Calculated properties

| Crystal | Space group | Theory | Result |
|---|---|---|---|
| In₅Al | Cm | r²SCAN | DOS at E_F 0.43 per eV per atom |
| K2NaVF6 | R-3m | HSE06 | calculated minimum direct band gap 3.69 eV |